Calculated properties

Compound; Symmetry; System; Theory; Remark; Result
Na2TlPSe4; I-42m; at 6 GPa; PBEsol; -; "lowest optical phonon at the zone centre (negative if imaginary) -58.29 cm⁻¹; mean electronic relative permittivity 8.208; long-wavelength refractive index (mean over directions) 2.865; birefringence (extraordinary less ordinary index) 0.246"
α-tin monosulfide; -; -; HSE06; -; longest distance from Sn to its first shell of neighbours 2.645 Å
sulfur dioxide (SO2); P2_1, #4; -; LDA; doubtful: it relaxed to a cell whose proportions differ from the given one's by over 8%; computed smallest direct gap 2.157 eV
strontium indate (SrIn2O4); Fd-3m, #227; -; HSE06; doubtful: it includes the strain energy of another functional's geometry; formation energy -1.98 eV/atom